Computed values

ZrPd2NiSi4 (space group Pm) (+2.25% biaxial strain in the (100) plane) was studied in MACE-MPA-0 (machine-learned potential), where its total energy per atom referenced to zero strain equals 9.479 meV atom⁻¹ and its average in-plane stress (tensile positive) equals 4.507 GPa. Within PET-OMAD-S (machine-learned potential), CuAu-ordered CuInS2 (space group P-4m2) (+0.8% biaxial strain in the (001) plane) is found to have a total energy per atom referenced to zero strain of 0.577 meV atom⁻¹ and an average in-plane stress (tensile positive) of 0.554 GPa. Cd2SSe (space group R-3m) (+3% shear strain between [1-100] and [11-20]) was studied in SOGGA, where its total energy per atom referenced to zero strain equals 1.769 meV atom⁻¹ and its τ equals 0.940 GPa. rhombohedral NaLaZr2O6 (space group R3) (-2.25% uniaxial strain along [1-100], other dimensions held) was studied in PET-MAD-S 1.6 (machine-learned potential), where its total energy per atom referenced to zero strain equals 5.463 meV atom⁻¹ and its σ_uniaxial (tensile > 0) equals -5.909 GPa.